GaSe, Ga_Se⁰ defect in a sheet, 36-atom supercell
functional: DFT-r2SCAN
remark: doubtful
net spin magnetic moment per cell: 1 μB

rhombohedral C₂CaK₂O₆ (#166), V_K⁰ defect, 33-atom supercell
functional: PBE+D4
remark: doubtful: the moment doesn't fit the electron count, so bands are partly filled on this k-mesh
net spin magnetic moment per cell: 0.779 μB
highest spin moment of any atom: 0.060 μB